Compound, Space group, System, Functional, Remark, Result
RuTl3H6, R-3m, -, r²SCAN, the magnetic order is undecided, magnetic moment 0.1 μ_B/atom
orthorhombic HgBeTe2, Pna2_1, (210) surface plane, r²SCAN+rVV10, -, ionization potential 5.4 eV
rhombohedral Sc2TiSnO6, R-3, -, r²SCAN+rVV10, -, crystal density 4.33 g/cm3; decomposition energy ΔEd (compound minus competing phases) 85 meV/atom; E_coh per atom 6.57 eV/atom
tetragonal Sr3MnO5, P4/nmm, -, r²SCAN+U, -, crystal density 5.29 g/cm3; decomposition energy ΔEd (compound minus competing phases) 5 meV/atom
rhombohedral nickel stannate, R-3, -, r²SCAN+U, -, volume per atom 11 Å³ per atom
tetragonal Pr2Cd3Sb4, I4/mmm, -, r²SCAN+rVV10, -, crystal density 6.52 g/cm3; decomposition energy ΔEd (compound minus competing phases) 160 meV/atom; DOS at the Fermi level 0.26 per eV per atom
orthorhombic Ni5HfO4(BO3)2, Pnma, -, r²SCAN+U, -, maximum atomic magnetic moment μ_max 1.70 μ_B; μ_0M_s 0.00 T; energy advantage of parallel spin alignment over the best alternative arrangement -16 meV per magnetic atom
monoclinic Mn3Ni2Be20Al5, C2, -, r²SCAN, -, compression modulus 131 GPa
triclinic AgNb2Br2F12, P-1, -, rev-vdW-DF2, -, maximum atomic magnetic moment μ_max 0.25 μ_B; μ_0M_s 0.00 T; energy advantage of parallel spin alignment over the best alternative arrangement -13 meV per magnetic atom
tetragonal LuNi7O8, I4/mmm, -, r²SCAN+U, -, compression modulus 196 GPa
monoclinic NiTiGeO5, Cc, -, r²SCAN+U, -, crystal density 5.33 g/cm3
ZrSeS2, P21/m, -, HSE06, -, calculated band-gap energy 1.3 eV
orthorhombic BiSbSe3, Pnma, -, r²SCAN+rVV10, -, crystal density 6.73 g/cm3; decomposition energy ΔEd (compound minus competing phases) 5 meV/atom; E_coh per atom 3.05 eV/atom
Mg3Co2Ru, P-3m1, "double counting: fixed, bands: r2scan, kelvin: 600", "r²SCAN+DMFT at 600 K with a fixed double counting, paramagnetic", -, DMFT-calculated electronic gap of the paramagnet 0.0 eV; largest persistent on-site moment along one axis in the paramagnetic DMFT solution 0.66 μ_B; largest equal-time local moment ⟨m_z²⟩^(1/2) from dynamical mean-field theory (DMFT) 1.46 μ_B
cubic Cs4CaCr3I12, Im-3, -, r²SCAN+rVV10, -, magnetic moment 0.6 μ_B/atom
monoclinic Ag26W7O34, C2, -, HSE06, -, volume per atom 16 Å³ per atom